Computed values

FePdSe4 (C2/m)
functional: r2SCAN+rVV10
d ln μ/d ln V of the magnetic moment μ: 0.67
bulk modulus under hydrostatic loading: 46.2 GPa

La2YSb2 (P4/mbm)
functional: r2SCAN+rVV10
d ln μ/d ln V of the magnetic moment μ: 2.37
bulk modulus under hydrostatic loading: 60.9 GPa

SrLaSi2 (Cmcm)
functional: r2SCAN
d ln μ/d ln V of the magnetic moment μ: 2.13
bulk modulus under hydrostatic loading: 45.9 GPa

Fe12CoGe3 (Pm-3m)
functional: r2SCAN
d ln μ/d ln V of the magnetic moment μ: 0.65
bulk modulus under hydrostatic loading: 163 GPa

Y3MnGa3Ge2 (P-62m)
functional: r2SCAN
d ln μ/d ln V of the magnetic moment μ: 0.74
bulk modulus under hydrostatic loading: 82.5 GPa

Y2CoRuZn (Imm2)
functional: r2SCAN
d ln μ/d ln V of the magnetic moment μ: 1.77
bulk modulus under hydrostatic loading: 94.7 GPa

Ba13In2 (P-1)
functional: r2SCAN
d ln μ/d ln V of the magnetic moment μ: 0.35
bulk modulus under hydrostatic loading: 9.4 GPa

Zr2NiRu (P4/mmm)
functional: r2SCAN
d ln μ/d ln V of the magnetic moment μ: 3.39
bulk modulus under hydrostatic loading: 161 GPa

CuTa2S6 (C2/m)
functional: r2SCAN+rVV10
d ln μ/d ln V of the magnetic moment μ: 1.07
bulk modulus under hydrostatic loading: 31.8 GPa

Rh2FeSb (I4/mmm)
functional: r2SCAN
d ln μ/d ln V of the magnetic moment μ: 0.59
bulk modulus under hydrostatic loading: 196 GPa

Sc6FeCu5 (Immm)
functional: r2SCAN
d ln μ/d ln V of the magnetic moment μ: 2.71
bulk modulus under hydrostatic loading: 92.5 GPa

MnPd5Si (P4/mmm)
functional: r2SCAN
d ln μ/d ln V of the magnetic moment μ: 0.26
bulk modulus under hydrostatic loading: 166 GPa

Ti3PdPt2Zn2Al (Amm2)
functional: r2SCAN
d ln μ/d ln V of the magnetic moment μ: 1.37
bulk modulus under hydrostatic loading: 164 GPa

Mn2TeSe2 (Immm)
functional: r2SCAN
d ln μ/d ln V of the magnetic moment μ: 0.34
bulk modulus under hydrostatic loading: 39.7 GPa

Sc3MgN (C2/m)
functional: r2SCAN
d ln μ/d ln V of the magnetic moment μ: 1.54
bulk modulus under hydrostatic loading: 74.0 GPa

Hf2Ti3Bi2 (C2/m)
functional: r2SCAN
d ln μ/d ln V of the magnetic moment μ: 1.63
bulk modulus under hydrostatic loading: 95.4 GPa